{"compound": "SrCuGaN", "space_group": "P4/nmm", "system": "(100) surface, 11.2 Å film", "method": "PET-OMat-S (machine-learned potential)", "surface energy [J/m2]": 0.84}